DFT results

unsupported 6-cation-layer slab model of the rutile (P42/mnm) GeO2 (110) surface, 2×1 cell, bare, doped with 2 N for O and 1 O vacancy per 36 Å² cell, dopants in the middle layers by r2SCAN+rVV10 (remark: not checked against measurements) -> mean number of cations bound to N 3, mean bond length of N 1.790 Å, mean Bader charge of N -1.58 e, shortest distance from N to N 3.54 Å, shortest distance from N to O vacancy 2.15 Å, mean change in the bond vectors far from the dopants 0.01 Å